DFT results

At the HSE06 level, In on W's site in free-standing monolayer 2H-WSe2 (remark: such sites, shapes and spins missed their lab check) shows a d_NN(In–Se), q = +1 of 2.66 Å, an In Bader charge, charge state +1 of 1.19 e, a d_NN(In–Se), q = 0 of 2.68 Å, an In Bader charge, charge state 0 of 1.21 e, a d_NN(In–Se), q = -1 of 2.66 Å and an In Bader charge, charge state -1 of 1.23 e.